r2SCAN + spin-orbit coupling gives Chevrel phase LiMo₆Se₈ (at the r2SCAN equilibrium geometry) an a-axis ρ₀λ figure of merit in the constant-mean-free-path approximation of 43.9 ×10⁻¹⁶ Ω m², a ρ₀λ product along c (constant mean free path approximation) of 47.3 ×10⁻¹⁶ Ω m² and a ρ·λ (constant-MFP model, with ρ taken as 3/Tr σ) of 45.0 ×10⁻¹⁶ Ω m².
LAK gives Pt1 Ta1 Te5 (space group Cmcm) (r2SCAN-optimized geometry with lattice parameters a < b < c) (remark: without dispersion, so weakly bound layers or chains may lie too far apart) an a-axis ρ₀λ figure of merit in the constant-mean-free-path approximation of 23.5 ×10⁻¹⁶ Ω m², a product of bulk resistivity and electron mean free path for current along b, with constant mean free path of 523 ×10⁻¹⁶ Ω m², a ρ₀λ product along c (constant mean free path approximation) of 36.0 ×10⁻¹⁶ Ω m² and a ρ·λ (constant-MFP model, with ρ taken as 3/Tr σ) of 41.5 ×10⁻¹⁶ Ω m².
LAK predicts that B4 Cr1 (space group Immm) (r2SCAN-optimized geometry with lattice parameters a < b < c) (remark: the lattice has imaginary phonons at 295 K in one or more functionals) has an a-axis ρ₀λ figure of merit in the constant-mean-free-path approximation of 94.6 ×10⁻¹⁶ Ω m², a product of bulk resistivity and electron mean free path for current along b, with constant mean free path of 24.5 ×10⁻¹⁶ Ω m², a ρ₀λ product along c (constant mean free path approximation) of 28.4 ×10⁻¹⁶ Ω m² and a ρ·λ (constant-MFP model, with ρ taken as 3/Tr σ) of 34.6 ×10⁻¹⁶ Ω m².
r2SCAN meta-GGA predicts that hexagonal Pd₂Ge (space group P6̄2m) (at the r2SCAN equilibrium geometry) has an a-axis ρ₀λ figure of merit in the constant-mean-free-path approximation of 19.9 ×10⁻¹⁶ Ω m², a ρ₀λ product along c (constant mean free path approximation) of 13.4 ×10⁻¹⁶ Ω m² and a ρ·λ (constant-MFP model, with ρ taken as 3/Tr σ) of 17.1 ×10⁻¹⁶ Ω m².
HSE06 hybrid DFT predicts that Lu1 Ni4 Sn1 (space group F4̄3m) (at the r2SCAN equilibrium geometry) has a product of bulk resistivity and electron mean free path, ρ₀λ, for constant mean free path of 15.3 ×10⁻¹⁶ Ω m².
HSE06 hybrid DFT gives Heusler Ni₂NbAl (remark: not checked against measurements; the lattice has imaginary phonons at 295 K in one or more functionals) a product of bulk resistivity and electron mean free path, ρ₀λ, for constant mean free path of 13.7 ×10⁻¹⁶ Ω m².
HSE06 hybrid DFT predicts that Ga2 Y1 (space group P6/mmm) (at the r2SCAN equilibrium geometry) (remark: the lattice has imaginary phonons at 295 K in one or more functionals) has an a-axis ρ₀λ figure of merit in the constant-mean-free-path approximation of 14.5 ×10⁻¹⁶ Ω m², a ρ₀λ product along c (constant mean free path approximation) of 18.2 ×10⁻¹⁶ Ω m² and a ρ·λ (constant-MFP model, with ρ taken as 3/Tr σ) of 15.5 ×10⁻¹⁶ Ω m².
r2SCAN + spin-orbit coupling predicts that Pb1 Pd1 Y1 (space group P6̄2m) (at the r2SCAN equilibrium geometry) has an a-axis ρ₀λ figure of merit in the constant-mean-free-path approximation of 60.5 ×10⁻¹⁶ Ω m², a ρ₀λ product along c (constant mean free path approximation) of 13.4 ×10⁻¹⁶ Ω m² and a ρ·λ (constant-MFP model, with ρ taken as 3/Tr σ) of 27.9 ×10⁻¹⁶ Ω m².
r2SCAN + spin-orbit coupling predicts that As1 Co1 Hf1 (space group Pnma) (structure optimized with r2SCAN, axes chosen so that c > a > b) (remark: its Fermi surface is small, so slight doping could change this greatly) has an a-axis ρ₀λ figure of merit in the constant-mean-free-path approximation of 263 ×10⁻¹⁶ Ω m², a product of bulk resistivity and electron mean free path for current along b, with constant mean free path of 143 ×10⁻¹⁶ Ω m², a ρ₀λ product along c (constant mean free path approximation) of 230 ×10⁻¹⁶ Ω m² and a ρ·λ (constant-MFP model, with ρ taken as 3/Tr σ) of 198 ×10⁻¹⁶ Ω m².
LAK gives TaRu (space group P4/mmm) (r2SCAN structure) (remark: the lattice has imaginary phonons at 295 K in one or more functionals) an a-axis ρ₀λ figure of merit in the constant-mean-free-path approximation of 7.55 ×10⁻¹⁶ Ω m², a ρ₀λ product along c (constant mean free path approximation) of 4.85 ×10⁻¹⁶ Ω m² and a ρ·λ (constant-MFP model, with ρ taken as 3/Tr σ) of 6.37 ×10⁻¹⁶ Ω m².
HSE06 hybrid DFT gives As1 Ba1 Pd1 (space group P6̄m2) (at the r2SCAN equilibrium geometry) (remark: without dispersion, so weakly bound layers or chains may lie too far apart) an a-axis ρ₀λ figure of merit in the constant-mean-free-path approximation of 13.6 ×10⁻¹⁶ Ω m², a ρ₀λ product along c (constant mean free path approximation) of 189 ×10⁻¹⁶ Ω m² and a ρ·λ (constant-MFP model, with ρ taken as 3/Tr σ) of 19.6 ×10⁻¹⁶ Ω m².
HSE06 hybrid DFT predicts that La1 Sn1 Zn1 (space group P6₃/mmc) (at the r2SCAN equilibrium geometry) has an a-axis ρ₀λ figure of merit in the constant-mean-free-path approximation of 65.4 ×10⁻¹⁶ Ω m², a ρ₀λ product along c (constant mean free path approximation) of 109 ×10⁻¹⁶ Ω m² and a ρ·λ (constant-MFP model, with ρ taken as 3/Tr σ) of 75.4 ×10⁻¹⁶ Ω m².
LAK gives Cu2 Si2 Sr1 (space group I4/mmm) (at the r2SCAN equilibrium geometry) an a-axis ρ₀λ figure of merit in the constant-mean-free-path approximation of 13.9 ×10⁻¹⁶ Ω m², a ρ₀λ product along c (constant mean free path approximation) of 10.5 ×10⁻¹⁶ Ω m² and a ρ·λ (constant-MFP model, with ρ taken as 3/Tr σ) of 12.6 ×10⁻¹⁶ Ω m².
DFT (PBEsol) gives LaB2C2 (space group P4/mbm) (r2SCAN structure) an a-axis ρ₀λ figure of merit in the constant-mean-free-path approximation of 14.4 ×10⁻¹⁶ Ω m², a ρ₀λ product along c (constant mean free path approximation) of 25.8 ×10⁻¹⁶ Ω m² and a ρ·λ (constant-MFP model, with ρ taken as 3/Tr σ) of 16.9 ×10⁻¹⁶ Ω m².
r2SCAN meta-GGA predicts that Ge3 La1 Os1 (space group I4mm) (at the r2SCAN equilibrium geometry) has an a-axis ρ₀λ figure of merit in the constant-mean-free-path approximation of 25.7 ×10⁻¹⁶ Ω m², a ρ₀λ product along c (constant mean free path approximation) of 13.4 ×10⁻¹⁶ Ω m² and a ρ·λ (constant-MFP model, with ρ taken as 3/Tr σ) of 19.7 ×10⁻¹⁶ Ω m².
DFT (PBEsol) gives C1 Cl1 La2 (space group R3̄m) (at the r2SCAN equilibrium geometry) an a-axis ρ₀λ figure of merit in the constant-mean-free-path approximation of 15.9 ×10⁻¹⁶ Ω m², a ρ₀λ product along c (constant mean free path approximation) of 73.2 ×10⁻¹⁶ Ω m² and a ρ·λ (constant-MFP model, with ρ taken as 3/Tr σ) of 21.6 ×10⁻¹⁶ Ω m².